BiS (P3̄m1) by r2SCAN+D3(BJ) => volume per atom 27.6 Å3/atom
Cd₃Be₂Se₂Te₃ (R3m) by PET-OMat-S (machine-learned potential) => arithmetic mean of the Voigt and Reuss shear moduli 16.88 GPa, E_VRH 44.91 GPa, elastic stiffness constant C11 60.73 GPa, elastic stiffness constant C12 33.23 GPa, elastic stiffness constant C13 30.11 GPa, elastic stiffness constant C33 95.41 GPa
GaNiCoTa (P4₂/mmc) by PBEsol => mean density of states in a window of roughly ±0.4 eV centred on EF 0.694 states/eV per atom, spin polarization P close to the Fermi level -9.01 %, largest atomic spin magnetic moment 0.739 Bohr magnetons, total-energy difference E − E(ordered F4̄3m) -12.79 meV/atom
Sr2Cu2Al (R-3m), -1.2% biaxial strain in the (0001) plane by PBEsol => volume per atom 27.9 Å3/atom
Cu₂ScLuO₂Se₂ (P4mm), -3% [110] uniaxial strain by SevenNet-0+D3(BJ) (machine-learned potential) => volume per atom 14.6 Å3/atom
NiCoP (P4/nmm), (100) in-plane biaxial strain of -3% by r2SCAN (remark: doubtful) => E(ε) − E(0) 25.76 meV/atom
In2Al5Sb6As (R3m) by r2SCAN-L => volume per atom 30.0 Å3/atom
OsBaF₆ (R3̄m) by r2SCAN (remark: doubtful) => electron effective mass m* 7.13 mₑ